Simulation summary

Si(100)-(2×1) with two H atoms per dimer, one at each end, V atom (in Cl2OV; bonded to O and 2 Cl, and to Si of the surface) of the adsorbed product of the step Si-H* + VOCl3 → Si-VOCl2* + HCl, at a coverage of 0.85/nm²
functional: r²SCAN ΔSCF on r²SCAN+rVV10 geometries
remark: not checked against measurements; the product may have lower forms; less sure, as electrons probably drifted into a level that the hole pulls down; less sure for a transition metal in a compound
E$_B$(V 2p3/2) − E$_B$(V 2p3/2 of gaseous VOCl$_3$, site bonded to O and 3 Cl): -4.65 eV
final-state part of the V 2p3/2 XPS binding-energy shift relative to V bonded to O and 3 Cl in isolated VOCl$_3$: -3.18 eV

hydroxyl-terminated α-Al$_2$O$_3$(0001) at a bridging OH coverage of 15.3 nm⁻², V atom (in C6H14O3V; bonded to 3 O, and to O of the surface) of the adsorbed product of the step O-H* + VO(OiPr)3 → O-VO(OiPr)2* + iPrOH, at a coverage of 0.73/nm²
functional: PBEsol ΔSCF on r²SCAN+rVV10 geometries
remark: not checked against measurements; the product may have lower forms; less sure, as electrons probably drifted into a level that the hole pulls down; less sure for a transition metal in a compound
core-level V 2p3/2 binding-energy shift (relative to V bonded to 4 O in gaseous VO(OiPr)3): -1.16 eV